First-principles data

DFT (LDA) predicts that 1L-GeS in the SnS-type phase (at -1% biaxial strain, in a form that is relaxed from a start with the two planes slid opposite ways, and the metals close together between the chalcogens, on the polar form's lattice) (remark: not checked against measurements; the gap closes, so it's sensitive to the k-mesh) has an energy difference ΔE relative to the polar phase of 133.43 meV per 4-atom cell. DFT-PBEsol gives an isolated Al adatom on Ru(0001) under 1.5% biaxial compressive strain (remark: the same calculation in r2SCAN+rVV10 missed its lab check on metal adatoms) an adatom adsorption energy, E_ads = E(slab+atom) − E(slab) − E(atom) of -4.373 eV. r2SCAN+rVV10 predicts that the reaction Ge-Ge + H2O → Ge-OH + H-Ge of one molecule with one Ge-Ge bond in GeSe in non-crystalline form (single site chosen for a low-energy TS: bond length 2.65 Å, Ge under attack bound to 2 Se and 2 Ge, departing Ge bound to 2 Se and 2 Ge with angles of 99°, 108° and 140° to that bond) (remark: a learned potential made the glass; the highest of 2 saddles) has a zero-point vibrational energy (ZPVE) correction to the saddle-point energy relative to the free molecule and the gas-free glass of 0.04 eV. r2SCAN+rVV10 gives the reaction HCl(g) → Cl(surface) + 1/2 H2(g) on Ta(110) + 13.0 Cl/nm² (adsorbed on the bare surface) (periodic surface cell, 0.92 nm² in area) (remark: this method missed its lab check) an average reaction energy from zero to this coverage of -1.97 eV. LC-ωPBE-D3(BJ)/SMD//B3LYP-D4 predicts that Si–Si bond scission by HF2⁻ in water for the silicon model cluster SiH(SiH3)2–SiH3 (4 extra explicit H2O, [etchant] = 1 M, associative pathway) (remark: this method missed its lab check) has a Gibbs free energy of association of the separated reactants into the reactant complex at 25 °C of 23.4 kJ/mol, a free energy of TS1 with respect to the isolated reactants at 25 °C (Si–F formation with 2 H transfers) of 76.4 kJ/mol, a ΔG(INT) vs. separated reactants (adduct, 25 °C) of 69.8 kJ/mol, a TS2 free energy relative to the sum of the isolated reactants (Si-Si breaking, transfer of 2 H, T = 25 °C) of 134.5 kJ/mol and a free energy of the product complex with respect to the isolated reactants at 25 °C of -32.2 kJ/mol. DD-PBE0 on HSE06 geometries predicts that the complex formed by calcium incorporated on the gallium sublattice and indium incorporated on the gallium sublattice in monoclinic Ga2O3 (net charge 0, electron spin 1/2, host Ga sites with 6 bonds to O averaging 2.00 Å and 6 averaging 2.00 Å, symmetry close to C1) has a net spin magnetization summed over all Ca sites of 0.00 electrons, a net spin magnetization summed over all Ga sites of -0.01 electrons, a net spin magnetization summed over all In sites of 0.00 electrons and a net spin magnetization summed over all O sites of 1.01 electrons. B2GP-PLYP-D3(BJ)//ωB97X-D3(BJ) predicts that the gas-phase dissociative ionization e⁻ + MgCp(NHtBu) → Mg(NHtBu) + Cp⁺ + 2 e⁻ (remark: not checked against measurements) has a 0 K thermochemical limit for the reaction of 11.79 eV. r2SCAN+rVV10 gives an isolated Ag adatom at the B-type step (triangular microfacet) on Hf(0001) (remark: this method missed its lab check on barriers; the slab's magnetism may be an artefact) an upper-terrace diffusion barrier (hopping) of 0.128 eV, a migration barrier along the step bottom, by hopping of 0.363 eV, a downhill hopping barrier across the step, from the upper edge of 0.727 eV, an Ehrlich–Schwöbel barrier via hopping (saddle-point energy at the step minus that on the terrace) of 0.645 eV, a step-edge exchange barrier for downward transport, referenced to the adatom at the upper edge of 0.806 eV and a saddle-point energy for step descent by exchange relative to the terrace-diffusion saddle point of 0.724 eV.